Within r2SCAN meta-GGA, In₆S₇ (hexaindium heptasulfide) [P2₁/m] is found to have a net moment of 0.0 μB/atom.
Within r2SCAN meta-GGA, intermetallic ScPd₄Cd₃ [I4/mmm] is found to have a net moment of 0.0 μB/atom.
Within HSE06 hybrid DFT, CdInAlGeP4 [I-4] is found to have a net moment of 0.0 μB/atom.
Na₂InGaGe₄N₈ [P-4] was studied in r²SCAN+rVV10, where its net moment equals 0.0 μB/atom.
Pt5Si3 [Pbam] was studied in r2SCAN meta-GGA, where its net moment equals 0.0 μB/atom.
Within r2SCAN meta-GGA, intermetallic Rh₃InAl₂ [P4/mmm] is found to have a net moment of 0.0 μB/atom.
Within r2SCAN meta-GGA, intermetallic NiCu₂Ag₃Al₂ [P4/nmm] is found to have a net moment of 0.0 μB/atom.
copper mercury gallium sulfide (CuHg₂GaS₄) [I-4] was studied in r2SCAN meta-GGA, where its net moment equals 0.0 μB/atom.